Calculated properties

formula & space group & case & theory & remark & result \\
\hline
β-gallium sesquioxide & C2/m & Al$_\text{Ga}$–H$_\text{i}$ complex, charge +1, on the Ga site with 6 O at 1.94 to 2.08 Å, atom: Al with 6 O at 1.87 to 1.98 Å, part of the defect & r²SCAN ΔSCF & such values missed their lab check, which had only other elements & core-level Al 2p binding-energy shift (relative to Al on Ga's site at charge 0) 0.36 eV; initial-state part of the Al 2p shift (relative to Al on Ga's site at charge 0) 0.36 eV; final-state (screening) part of the Al 2p shift (relative to Al on Ga's site at charge 0) 0.00 eV \\
Ta(HCl)(NH)Cl$_{2}$* decomposition to Ta(NH)Cl$_{2}$* and HCl* over the N-terminated (10$\bar{1}$1) facet of epsilon-TaN & - & - & rev-vdW-DF2 & a reactant or product has no intact minimum & Ta-Cl distance in the transition state (breaking bond) 3.71 Å; magnitude of the transition state's imaginary frequency (rigid slab) 43 cm-1; net Bader charge on the adsorbate in the transition state -0.51 e; zero-point correction to the forward barrier -0.01 eV \\
3C-carborundum & - & point defect W$_\text{Si}$, net charge +2 e & PBEsol & from a small supercell, whose images affect the defect strongly & on-site force constant of W (in any direction) 38.2 eV/Å² \\
Pca2_1 ZrO$_{2}$ (111) slab in vacuum (3 cation layers) & - & polar axis along c, 4 H$_{2}$O adsorbed on each surface per 46 Å² cell & LDA on r²SCAN+rVV10 geometries & the same calculation in r2SCAN+rVV10 missed its lab check; includes the effect of the field from its faces' net charge & energy change from the bare film (per H2O taken up, negative if favorable) -1.514 eV \\
NH$_{2}$-covered Ir(211) & - & cell cross-section 1.09 nm^2 & rev-vdW-DF2 & the surface itself rearranges; at best metastable in rev-vdW-DF2 & mean formation energy per adsorbate (17.4 per nm², against NH3(g) and H2(g)) 0.40 eV \\
R-stacked bilayer MoSe$_{2}$ sliding from the AbA BcB to the AbA CaC configuration & - & under +2% biaxial strain, stacking listed bottom to top, anions in uppercase & LDA & not checked against measurements & energy of a shear domain wall (Frenkel-Kontorova model) 1.018 eV/nm; energy of a tensile domain wall (Frenkel-Kontorova model) 1.630 eV/nm; width of a tensile domain wall (Frenkel-Kontorova model) 5.04 nm \\
rutile cell of 8 TiO$_{2}$ formula units with 1 Ti replaced with Mg and 1 O atom removed & - & most energetically favorable configuration examined, (110) film epitaxially constrained to the RuO$_{2}$ lattice, symmetry P1 & DD-PBE0 on r²SCAN+rVV10 geometries & not checked against measurements; for one orientation of the dopants & computed band gap 3.6 eV \\
Si$_{36}$N$_{22}$C$_{28}$H$_{54}$ model of a-SiCN:H at 39 at% H & - & reaction Si-CH3 + H2O → Si-OH + CH4 of one molecule with one Si-CH3 bond, at one 1.85 Å bond picked for a low product, with the attacked Si bonded to 2 N and 2 C, and the leaving C to 3 H and 1 Si at angles of 108°, 110° and 114° to the bond, with the molecule beside it, before it reacts & r²SCAN+rVV10 & the glass is a bond-switching model & Bader charge of the attacked Si 2.96 e; Bader charge of the leaving C -0.70 e; Bader charge of the molecule's O -1.26 e; Bader charge of the transferred H 0.61 e \\